Calculated properties

At the rev-vdW-DF2 level, Al/Rh-terminated RhAl(110) with one Al atom 4.3 Å below the surface replaced by Pd shows a Δz of Pd from the topmost clean-surface atoms (positive outward) of -4.30 Å, a Pd off-centering distance of 0.01 Å, a nearest Pd–Rh separation of 2.64 Å, a nearest Pd–Al separation of 2.93 Å, a q_Bader(Pd) of -0.36 e and a maximum relaxation distance of any host atom of 0.11 Å.
According to RPBE ΔSCF on r2SCAN+rVV10 geometries, an N atom (in C7H13N2Ti; bonded to 2 H and Ti; accepting an H bond from N, donating an H bond to N) of the adsorbed product of the step N-Ti(C5H5)(NMe2)2* + NH3 → N-Ti(C5H5)(NH2)(NMe2)* + HNMe2 (earlier: TiCp(NMe2)3 binds at N-H and loses NMe2 as HNMe2) on TiN(111), with a full layer of NH in the places of the next N (coverage 1.08 per nm²) (remark: its lab check passed, but had no case like this; an idealized termination; the product may have lower forms; the hole is probably overscreened in this small cell) has a N 1s BE (vs. E_F, one-point calibration to experiment) of 398.10 eV and a N 1s binding energy shift relative to the substrate peak of 0.88 eV.
According to HSE, Ca_Ga in α-gallium mononitride (charge +1, spin 1, about Cs symmetry, nucleus: Ca with 4 N at 2.19 to 2.26 Å, part of the defect, 2.26 Å from the atom with the most spin) (remark: the isotropic part lacks core polarization) has an A_iso(⁴³Ca) of -16.0 MHz and an anisotropic ⁴³Ca hyperfine constant b (A∥ = a + 2b) of 3.00 MHz.
According to ωB97M-V//ωB97X-D3(BJ), gaseous ReF5I has a multiplicity of the electronic ground state of 2.
At the harmonic transition-state theory on r2SCAN+rVV10//rev-vdW-DF2 level, decomposition of adsorbed Mo(CH₂CHCHCH₂)(CH₂CHCCH₂) to adsorbed Mo(CH₂CHCHCH₂) and adsorbed CH₂CHCCH₂ on Mo(110) with 8.0 preadsorbed O atoms per nm² (1.12 nm² cell) (remark: the same calculation in rev-vdW-DF2 missed its lab check on clean surfaces' barriers; the layer rearranges into a higher form than its reference, and a lower one may exist; DFT didn't follow the whole path) shows a log10 k_f(200 °C) in s⁻¹ of -1.7, a log10 k_f(300 °C) in s⁻¹ of 0.9, a log10 k_f(400 °C) in s⁻¹ of 2.8 and a log₁₀(k_−1/s⁻¹), reverse step, per site with θ = 1 for each reacting adsorbate, T = 300 °C of 0.8.
According to r²SCAN, anatase TiO₂ (I41/amd) with Cl/(Cl+O) = 1.56% (9.1×10²⁰ cm⁻³) (periodic array of neutral dopants, at the undoped r2SCAN lattice, site symmetry m, no spin-orbit coupling) (remark: not checked against measurements; another form is close in energy, and other methods may prefer it) has a VBM energy of the doped crystal relative to the pristine VBM, after alignment at the host cores of -0.051 eV, a band-unfolding weight of the VBM state of 91 %, a VBM weight on Cl of 0.8 %, a ΔE_C on doping (host-core aligned) of 0.054 eV, a remaining spectral weight at the bottom of the conduction band of 94 % and a Cl share of the CB edge of 0.1 %.
At the detailed balance with unit sticking on rev-vdW-DF2 level, Al(N(CH₃)₂)2F* on D0₂₃-ZrAl₃(110) (Al-terminated) (remark: this method missed its lab check on binding energies) shows a log10 of the desorption rate constant in s⁻¹ at 200 °C of -12.4, a log10 of the desorption rate constant in s⁻¹ at 300 °C of -6.8 and a log10 of the desorption rate constant in s⁻¹ at 400 °C of -2.9.
According to r2SCAN+rVV10, antipolar orthorhombic (Pbca) ZrO2 with S on 3.12% of the anion sites (stress-free, Zr32O62S2 cell) has a mean q_B(Zr) of 2.67 e, a mean q_B(O) of -1.34 e and a mean q_B(S) of -1.13 e.